First-principles data

Calculations on Li<sub>2</sub>RbPSe<sub>4</sub> (space group I-42m) with vdW-DF-C09 yield an atomic volume of 25.4 Å^3/atom. Calculations on Li4AgCl5 (space group R3m) (-2% uniaxial strain along [1-100]) with evGW0@r2SCAN yield a theoretical E<sub>g</sub> (direct) of 5.477 eV. Calculations on Sr<sub>2</sub>CaPt<sub>3</sub>Si<sub>6</sub> (space group C2/m) with SevenNet-0 (machine-learned potential) yield a bulk modulus of 93 GPa. Calculations on wurtzite BeSe with GFN1-xTB (tight binding) yield an atomic volume of 17.0 Å^3/atom. With LDA, we obtain for Cs<sub>2</sub>TaNbO<sub>6</sub> (space group R3m) an atomic volume of 13.9 Å^3/atom. With rev-vdW-DF2, we obtain for LaHfPd2 (space group P4/mmm) (remark: doubtful: it includes the strain energy of another functional's geometry) a ΔH<sub>f</sub> of -0.73 eV per atom. Calculations on Mn<sub>3</sub>ZnS<sub>2</sub>Te<sub>2</sub> (space group Pm) (+2.4% shear strain between [001] and [010]) with r2SCAN (remark: doubtful: the differences between the cells may be largely numerical noise or rounding) yield a highest Gamma-point phonon wavenumber of the calculated cell of 314.3 cm-1. With AM05, we obtain for Ba3Ca (space group Fm-3m) (on the lattice of Ba3Sr) (remark: doubtful) a mean magnitude of the group velocity on the Fermi surface of 1.921 10⁵ m/s.